DFT results

## ordered Mo0.5W1.5Ta (Amm2)
AM05 results
density of states N(E) averaged over approximately EF ± 0.2 eV: 0.445 states/eV per atom

## SrLaAgIn (F-43m)
AM05 results
density of states N(E) averaged over approximately EF ± 0.2 eV: 0.778 states/eV per atom
⟨vF⟩: 3.864 10⁵ m/s

## CaLaPd (Cmcm)
BEEF-vdW results
density of states N(E) averaged over approximately EF ± 0.2 eV: 0.945 states/eV per atom

## VGe (Cm), at 3 GPa
PBEsol results
density of states N(E) averaged over approximately EF ± 0.2 eV: 0.735 states/eV per atom

## TaNi (P4/nmm), biaxially strained by +1.5% in the (001) plane, cell otherwise fixed
HSE06 results
density of states N(E) averaged over approximately EF ± 0.2 eV: 0.419 states/eV per atom
⟨vF⟩: 5.556 10⁵ m/s
energy relative to the unstrained structure: 9.928 meV atom⁻¹
average in-plane stress (tensile positive): 7.250 GPa

## Co6N (P-31m)
HSE06 results
density of states N(E) averaged over approximately EF ± 0.2 eV: 0.216 states/eV per atom
spin polarization near the Fermi level: -44.69 %
maximum local spin moment: 2.144 μB

## ScPtPdIn (F-43m), biaxially strained by -3.6% in the (111) plane, cell otherwise fixed
LDA results
density of states N(E) averaged over approximately EF ± 0.2 eV: 0.458 states/eV per atom
⟨vF⟩: 6.631 10⁵ m/s

## V2MoN3 (R32)
TPSS results
density of states N(E) averaged over approximately EF ± 0.2 eV: 0.424 states/eV per atom

## Rh3As2 (P-3m1)
PBEsol+SOC results
density of states N(E) averaged over approximately EF ± 0.2 eV: 1.051 states/eV per atom

## PtIr2Si4 (R-3m), 3 GPa
optB88-vdW results
density of states N(E) averaged over approximately EF ± 0.2 eV: 0.339 states/eV per atom

## Sr2IrZnC (P4/mmm)
PBEsol results
density of states N(E) averaged over approximately EF ± 0.2 eV: 0.489 states/eV per atom
arithmetic mean of the Voigt and Reuss shear moduli: 36.66 GPa
polycrystalline Young's modulus (Hill): 93.57 GPa
elastic modulus C11: 123.4 GPa
elastic modulus C12: 10.31 GPa
elastic modulus C13: 20.33 GPa

## Li3Te2 (P4mm)
optB88-vdW results
density of states N(E) averaged over approximately EF ± 0.2 eV: 0.397 states/eV per atom

## La4GaPS2 (P2/m), cell parameters taken from Y4GaPS2
HISS+SOC results
density of states N(E) averaged over approximately EF ± 0.2 eV: 0.247 states/eV per atom

## CaMgSn (P63mc)
r²SCAN results
density of states N(E) averaged over approximately EF ± 0.2 eV: 0.085 states/eV per atom

## ZnGe (P-1), cell parameters taken from AlGe
HSEsol results
density of states N(E) averaged over approximately EF ± 0.2 eV: 0.438 states/eV per atom
⟨vF⟩: 7.799 10⁵ m/s

## YSc3Ag4 (P4/mmm)
MS-B86bl results
density of states N(E) averaged over approximately EF ± 0.2 eV: 0.675 states/eV per atom